{"compound": "lanthanum oxytelluride (La2O2Te)", "space_group": "I4/mmm", "method": "MACE-MPA-0 (machine-learned potential)", "E_f [eV per atom]": -3.15}
{"compound": "L10 ZnPt", "method": "MS2", "E_f [eV per atom]": -0.57}
{"compound": "GaIn3Sb4", "space_group": "R3m", "method": "DFT-PBEsol", "E_f [eV per atom]": -0.07}
{"compound": "PbHfSi3O9", "space_group": "P-6c2", "method": "DFT (LDA)", "remark": "doubtful: it includes the strain energy of another functional's geometry", "E_f [eV per atom]": -2.99}
{"compound": "NbTa3C4", "space_group": "Cmmm", "method": "MS2", "E_f [eV per atom]": -0.55}
{"compound": "Ti3NiSi4", "space_group": "Pm", "method": "PET-OMat-S (machine-learned potential)", "E_f [eV per atom]": -0.54}
{"compound": "HfBaGeCl", "space_group": "R3m", "method": "PET-MAD-S 1.6 (machine-learned potential)", "E_f [eV per atom]": -0.96}
{"compound": "WSSe", "space_group": "P-3m1", "method": "r2SCAN+rVV10", "E_f [eV per atom]": -0.78}
{"compound": "BaSrTi2O6", "space_group": "P4mm", "method": "SevenNet-0+D3(BJ) (machine-learned potential)", "E_f [eV per atom]": -3.25}
{"compound": "W2SeTe3", "system": "2D form", "method": "PET-MAD-S 1.6 (machine-learned potential)", "E_f [eV per atom]": -0.19}
{"compound": "Bi2Sn2Ni3", "space_group": "C2/m", "method": "PET-OMat-S (machine-learned potential)", "E_f [eV per atom]": -0.07}
{"compound": "C15 Zn2Zr", "method": "optB88-vdW", "remark": "doubtful: it includes the strain energy of another functional's geometry", "E_f [eV per atom]": -0.27, "measured": "formation enthalpy -148 kJ/mol, or -0.512 eV/atom (298 K)"}
{"compound": "Nb2Hf3S10", "space_group": "I4/mmm", "method": "DFT-PBEsol", "E_f [eV per atom]": -1.01}
{"compound": "tetragonal perovskite lead titanate", "method": "DFT-PBE", "E_f [eV per atom]": -2.31, "measured": "formation enthalpy -286.5 kcal/mol (distorted CaTiO3 type, 298 K)"}
{"compound": "SnPbSbH", "space_group": "Amm2", "method": "SCAN", "remark": "doubtful: it includes the strain energy of another functional's geometry", "E_f [eV per atom]": 0.32}
{"compound": "GeSb2Se2Te2", "space_group": "R-3m", "method": "DFT-PBEsol", "E_f [eV per atom]": -0.02}